Simulation summary

r2SCAN on r2SCAN+rVV10 geometries gives a C atom (in a molecule with no bond to the surface; bonded to 3 H and N; one of 6 alike) of intact adsorbed ZrCp(NMe2)3 on β-Si3N4(0001) (6.0 NH2/nm², 6.0 NH/nm²) (adsorbate coverage of 0.67 per nm²) a ground-state Bader charge of C of 0.39 e, a final-state partial charge on C from Bader analysis, including the charge of the core hole of -0.75 e, an increase in the adsorbate's Bader electron population with the core hole (an overestimate of the charge transfer) of 0.06 and a range of initial-state C 1s core-level shifts among like atoms (max − min) of 0.26 eV.
r2SCAN on r2SCAN+rVV10 geometries predicts that a C atom (in C4H12N2Sb; bonded to 3 H and N; one of 4 alike) of the adsorbed product of the step O-H* + Sb(NMe2)3 → O-Sb(NMe2)2* + HNMe2 on low-cristobalite SiO2 (101) facet terminated by single silanols at 4.9/nm² (adsorbate coverage of 0.61 per nm²) (remark: the product may have lower forms) has a ground-state Bader charge of C of 0.43 e and a range of initial-state C 1s core-level shifts among like atoms (max − min) of 0.41 eV.